We ran r2SCAN on LiPaO3 in Pnma and found that its calculated E_g is 3.13 eV.
We ran HSE06 on Rb2LiVS4 in Fddd, #70 and found that its calculated E_g is 2.58 eV.
We ran HSE06 on Mn6SbO12 in R-3, #148 and found that its calculated E_g is 0.00 eV.
When SrAu6Si2 in P4/mmm, #123 is calculated with HSE06, the calculated E_g is 0.00 eV.
When C8H16B2CaN4 in Ccce, #68 is calculated with HSE06, the calculated E_g is 4.27 eV.
We ran HSE06 on Ca2LaUS6 in R3, #146 and found that its calculated E_g is 2.82 eV.
When LiZnBO3 in P-1, #2 is calculated with GW (G₀W₀@r²SCAN), the calculated E_g is 6.72 eV.
We ran HSE06 on Rb2LiPbF6 in R-3m, #166 and found that its calculated E_g is 2.68 eV.